Simulation summary

We ran HSE06 on rhombohedral intermetallic Mo3Co3Al2 (space group R32, rhombohedral) and found that its density of electronic states g(E) within roughly 0.2 eV on either side of the Fermi level is 0.643 states/eV per atom.
When the (010) surface of Sc2InAl2N5 (space group Imm2) (8.8 Å film) is calculated with optPBE-vdW, the E_vac − E_CBM is 2.8 eV.
We ran PBEsol on monoclinic ordered Mg0.5Cd0.25Zn0.25Te (space group Cm, monoclinic) and found that its calculated bandgap energy is 1.4 eV.
We ran EAM (force field) on FeCoPt6Ni6 (space group Cm) and found that its arithmetic mean of the Voigt and Reuss shear moduli is 58.35 GPa, its aggregate Young's modulus Y (VRH) is 158.7 GPa, its highest Γ-point phonon frequency of the simulation cell is 285.5 1/cm, its CoPt3Ni3–FePt3Ni3 mixing energy (R3m endmembers as reference) is -1.546 meV atom⁻¹, its ν (Hill average) is 0.360 and its longitudinal wave velocity of the polycrystalline aggregate is 4.166 km/s.
We ran rev-vdW-DF2 on VSeSH (space group Pm) and found that its strong optical absorption onset E_onset at 10 μm⁻¹ is 1.778 eV, its reflectance R at λ = 589 nm is 51.82 %, its refractive index at 589 nm is 5.569, its k (589 nm) is 1.754, its refractive index at 193 nm is 0.941 and its k (193 nm) is 1.755.
When Ga substituting for Si in Y3Co7Si2 (space group C2/m) (1 in 6) is calculated with PBEsol (remark: doubtful: it relaxed to a cell whose proportions differ from the given one's by over 8%), the energy of substitution is 1.1 eV.
When a tetragonal intermetallic Ni4Al(001) slab (space group I4/m, tetragonal) (5.3 Å thick) is calculated with r2SCAN+rVV10, the density of electronic states g(E) within roughly 0.2 eV on either side of the Fermi level is 1.485 states/eV per atom.
We ran r2SCAN+D3(BJ)-ATM on orthorhombic Ga5In2GeP2As6 (space group Amm2, orthorhombic) (long dopant–dopant distance) (remark: doubtful) and found that its binding energy Eb of the defect pair (negative for attraction) is -0.036 eV.
We ran PBEsol on an aluminum dopant on a lead site in tetragonal CaPb4S5 (calcium lead sulfide) (space group I4/m, tetragonal) (sublattice concentration 1/12) and found that its energy of substitution is 0.2 eV.
We ran N12 on a trigonal intermetallic Ni3Au2CuSn6(10-10) slab (space group P-31m, trigonal) (6.1 Å thick) and found that its density of electronic states g(E) within roughly 0.2 eV on either side of the Fermi level is 0.494 states/eV per atom.
When a nickel dopant on a copper site in rhombohedral intermetallic Sc4Rh2AuCu (space group R-3m, rhombohedral) (sublattice concentration 1/4) is calculated with r2SCAN+rVV10, the density of electronic states g(E) within roughly 0.4 eV on either side of the Fermi level is 0.570 states/eV per atom.
We ran r2SCAN on a (11-20) film of RhBaTeO6 (~8 Å thick, indexed on the ordered crystal's axes, outermost O replaced by Se) (remark: doubtful: the cell isn't fully relaxed) and found that its maximum local spin moment is 0.529 μ_B.
When cubic intermetallic VRuCoGa (space group F-43m, cubic) is calculated with LDA (remark: doubtful: it includes the strain energy of another functional's geometry), the heat of formation is -0.3 eV atom⁻¹.
When tetragonal bismuth oxytelluride (Bi2O2Te) (space group I4/mmm, tetragonal) is calculated with r2SCAN, the density of electronic states g(E) within roughly 0.4 eV on either side of the Fermi level is 0.045 states/eV per atom.
When the (001) surface of VPd (space group P4/nmm) (17.8 Å film) is calculated with HSE06, the workfunction is 5.0 eV.
We ran HSE03 on Ti4IrCu (space group P4/mmm) and found that its calculated bandgap energy is 0.0 eV.
We ran r2SCAN on the (100) surface of K2NaTiOF5 (space group I4mm) (5.9 Å film) and found that its ionisation energy is 7.0 eV.
When a neutral magnesium-site vacancy (site 3 of 3) in rhombohedral Mg5Ni3O8 (magnesium nickel oxide) (space group R-3m, rhombohedral) (supercell size: 32 atoms) is calculated with PBEsol+DMFT, the largest long-lived d-shell local moment in the paramagnetic state is 1.880 μ_B and the largest unscreened (instantaneous) d-shell local moment is 1.911 μ_B.
We ran PBEsol on a trigonal intermetallic Fe2CoNi3(11-20) slab (space group P-3m1, trigonal) (6.2 Å thick) and found that its E_surf is 2.7 J m⁻².
When orthorhombic ordered Hf0.5Zr0.5TiAs (space group Cmcm, orthorhombic) is calculated with r2SCAN, the density of electronic states g(E) within roughly 0.4 eV on either side of the Fermi level is 0.535 states/eV per atom, the arithmetic mean of the Voigt and Reuss shear moduli is 77.19 GPa, the aggregate Young's modulus Y (VRH) is 197.3 GPa, the ν (Hill average) is 0.278, the longitudinal wave velocity of the polycrystalline aggregate is 5.545 km/s and the transverse sound velocity vt of the polycrystalline aggregate is 3.075 km/s.
We ran r2SCAN+SOC on the (101) surface of WMo4Si3 (space group I4/mcm) (10.9 Å film) and found that its workfunction is 4.5 eV.
When a neutral Ru-on-Al antisite (next to 2 Co, 4 Rh and 2 Ru) in Ru2Rh3CoAl6 (space group I4/mmm) (24-atom cell) is calculated with PBEsol (remark: doubtful), the cell spin magnetic moment is 2.471 μ_B.
We ran PBEsol on a tetragonal CoLaGeN(100) slab (space group P4/nmm, tetragonal) (3.8 Å thick) and found that its calculated bandgap energy is 0.0 eV.
When P substituting for O in Ca6Mg2O (space group Fm-3m) (1 in 4) is calculated with PBEsol, the energy of substitution is 3.4 eV.
When the (11-20) facet of rhombohedral ZrNb3C3 (zirconium niobium carbide) (space group R3m, rhombohedral) (6.3 Å thick) is calculated with HISS (remark: doubtful: it includes the strain energy of another functional's geometry), the E_surf is 3.2 J m⁻².
We ran r2SCAN+SOC on a neutral Sb vacancy (next to 10 Ti) in Ti10CuSb5 (space group C2) (32-atom cell, from the pure elements) (remark: doubtful: it includes the strain energy of another functional's geometry) and found that its E_f is 4.1 eV.
We ran PBEsol on the (111) facet of cubic Na2PdH6 (sodium palladium hydride) (space group Fm-3m, cubic) (4.2 Å thick) and found that its E_vac − E_CBM is 2.1 eV.
We ran r2SCAN+D3(BJ)-ATM on a rhodium dopant on an indium site in orthorhombic indium monosulfide (InS) (space group Pnnm, orthorhombic) (sublattice concentration 1/16) (remark: doubtful: it relaxed to a cell whose proportions differ from the given one's by over 8%) and found that its energy of substitution is 1.3 eV.
We ran PBEsol on Mo substituting for W (next to 12 V and 2 W) in V13W3 (space group Amm2) (1 in 6) and found that its energy of substitution is -0.1 eV.
When a gadolinium dopant on a tantalum site in 2H-tantalum disulfide (space group P63/mmc, hexagonal) (Gd doping level: 12.5%) is calculated with rVV10+SOC, the density of electronic states g(E) within roughly 0.4 eV on either side of the Fermi level is 0.532 states/eV per atom, the cell spin magnetic moment is 6.986 μ_B, the maximum local spin moment is 6.714 μ_B and the maximum on-site orbital magnetic moment (absolute value) is 0.016 μ_B.
When a tetragonal intermetallic HfRh2Al5(100) slab (space group I4/mmm, tetragonal) (6.1 Å thick) is calculated with PBEsol, the density of electronic states g(E) within roughly 0.2 eV on either side of the Fermi level is 0.664 states/eV per atom.
When Cu substituting for Mn in Mn4Al13Si4 (space group I-4m2) (1 in 8) is calculated with HSE03, the density of electronic states g(E) within roughly 0.4 eV on either side of the Fermi level is 0.335 states/eV per atom, the near-EF spin polarization is 7.41 %, the cell spin magnetic moment is 18.15 μ_B and the maximum local spin moment is 3.109 μ_B.